First-principles data

Compound, Symmetry, Functional, Net magnetic moment [μB/atom]
tetragonal ZnLaSbO, "P4/nmm, tetragonal", HSE06 hybrid DFT, 0.00
MnRu4Ga2Ge6, I4122, r2SCAN meta-GGA, 0.00